La2MgIn9 (#164), +3% biaxial strain parallel to (0001) by PET-OMat-S (machine-learned potential) → volume 28 Å³/atom
Pb2ZrSnO6 (#160), pressure: 2.5 GPa by rev-vdW-DF2 → calculated smallest direct gap 3.037 eV
Ca2NiWO6 (Fm-3m) by r2SCAN → magnetic moment 0.2 μB/atom
HfMo2N3 (#71) by LDA → density of states within about 0.2 eV of the Fermi level 0.456 states/eV per atom
B2 LuAu (Pm-3m), +2% biaxial strain in the (001) plane by r2SCAN (remark: doubtful) → strain normal to the (001) plane -2.580 %
CPb3 (#115), +2% biaxial strain parallel to (001) by PBE → volume 30 Å³/atom
YInO2Se (P2/m), at 10 GPa by MACE-MPA-0 (machine-learned potential) → volume 18 Å³/atom
SnGeSeTe (#26), (100) biaxial strain, ε_∥ = +2%, ε_⊥ = 0 by r2SCAN+rVV10 → electron effective mass 0.26 m_e
PtPdSi2 (Pmn21) by WC → formation energy -0.6 eV/atom
CoCuSnBi (#156) by PET-OMat-S (machine-learned potential) (remark: without LO-TO splitting) → highest zone-center phonon 211 cm-1
fluorite-type Al2Cu (#225), pressure: 20 GPa by PBE → calculated band gap 0.0 eV [experiment: Al2Cu (Al2Cu type, I4/mcm) at ambient pressure: band gap 0 eV (a metal, no gap)]
LiH2N (P42/ncm) by PBE+D3(BJ) → static dielectric constant 6
Hf4Ti2CN5 (#164) by PET-OMAD-S (machine-learned potential) → volume 11 Å³/atom
WMoS2Se2 (#187) by PBE+D3(BJ) (remark: without LO-TO splitting) → highest zone-center phonon 455 cm-1
BiMnSe3 (C2/m), on the lattice of BiMnS3 by r2SCAN+rVV10 → magnetic moment 0.0 μB/atom
Ti2VMoN4 (#8) by PET-MAD-S 1.6 (machine-learned potential) → volume 9 Å³/atom